According to PBE0-D3(BJ), the gas-phase reaction Y(dmae)3 → Y(dmae)2 + dmae (dmae: 2-dimethylaminoethoxo) has an Y-O bond length to the leaving ligand in the reactant of 2.124 angstrom, an Y-N bond length to the leaving ligand in the reactant of 2.683 angstrom, a total Wiberg-Mayer bond order to the dissociating ligand of 0.90, a Bader fragment charge of the leaving ligand before dissociation of -0.75 e and a D_e to unrelaxed fragments of 554 kJ/mol. According to PBE0-D3(BJ), the gas-phase reaction YCl2(OEt) → YCl2 + OEt has an Y-O bond length to the leaving ligand in the reactant of 1.968 angstrom, a total Wiberg-Mayer bond order to the dissociating ligand of 1.04, an inverse compliance constant of the breaking bond of 350 N/m, a Bader fragment charge of the leaving ligand before dissociation of -0.68 e and a D_e to unrelaxed fragments of 491 kJ/mol. At the PBE0-D3(BJ) level, the gas-phase reaction Y(dmap)3 → Y(dmap)2 + dmap (dmap: 1-dimethylamino-2-propoxo) shows an Y-O bond length to the leaving ligand in the reactant of 2.124 angstrom, an Y-N bond length to the leaving ligand in the reactant of 2.670 angstrom, a total Wiberg-Mayer bond order to the dissociating ligand of 0.90, a Bader fragment charge of the leaving ligand before dissociation of -0.75 e and a D_e to unrelaxed fragments of 558 kJ/mol.